Computed values

| compound | space group | theory | result |
|---|---|---|---|
| cerium nickel silicide Ce3Ni6Si2 | Im-3m, #229 | DFT-r2SCAN | mean Bader charge (Ce) 1.13 e; mean Bader charge (Ni) -0.39 e; mean Bader charge (Si) -0.50 e |
| Cr3Ti4(PO4)6 | P-1 | r2SCAN+U | mean Bader charge (Cr) 1.55 e; mean Bader charge (Ti) 2.14 e; mean Bader charge (P) 3.89 e; mean Bader charge (O) -1.52 e |
| intermetallic MgIr7 | Fm-3m, #225 | DFT-r2SCAN | mean Bader charge (Mg) 1.66 e; mean Bader charge (Ir) -0.24 e |
| O11 Sm2 Te4 | C2/c, #15 | DFT-r2SCAN | mean Bader charge (Sm) 2.30 e; mean Bader charge (Te) 2.35 e; mean Bader charge (O) -1.27 e |
| strontium titanium niobium oxide Sr4Ti3NbO12 | Im-3m, #229 | r2SCAN+U | mean Bader charge (Sr) 1.63 e; mean Bader charge (Ti) 2.32 e; mean Bader charge (Nb) 2.74 e; mean Bader charge (O) -1.35 e |
| C6 Fe1 N6 Pb2 | P-3, #147 | r2SCAN+rVV10 | mean Bader charge (Pb) 1.47 e; mean Bader charge (Fe) 1.05 e; mean Bader charge (C) 0.87 e; mean Bader charge (N) -1.53 e |
| Pt7SnGe2 | I4/mmm | DFT-r2SCAN | mean Bader charge (Pt) -0.42 e; mean Bader charge (Sn) 1.25 e; mean Bader charge (Ge) 0.86 e |
| I3 N1 Rh2 Sr6 | C2/m, #12 | r2SCAN+rVV10 | mean Bader charge (Sr) 1.34 e; mean Bader charge (Rh) -1.79 e; mean Bader charge (N) -1.97 e; mean Bader charge (I) -0.84 e |
| yttrium nickel platinum silicide Y2NiPtSi4 | Amm2, #38 | DFT-r2SCAN | mean Bader charge (Y) 1.72 e; mean Bader charge (Ni) -0.98 e; mean Bader charge (Pt) -2.33 e; mean Bader charge (Si) -0.03 e |
| BaVS3 | Cc | DFT-r2SCAN | mean Bader charge (Ba) 1.55 e; mean Bader charge (V) 1.57 e; mean Bader charge (S) -1.04 e |
| LiClO4·H2O | C2/c, #15 | DFT-r2SCAN | mean Bader charge (Li) 0.92 e; mean Bader charge (H) 0.62 e; mean Bader charge (Cl) 3.39 e; mean Bader charge (O) -1.11 e |
| ordered LaCu2As0.5P1.5 | P-4m2, #115 | DFT-r2SCAN | mean Bader charge (La) 1.63 e; mean Bader charge (Cu) 0.10 e; mean Bader charge (As) -0.64 e; mean Bader charge (P) -1.01 e |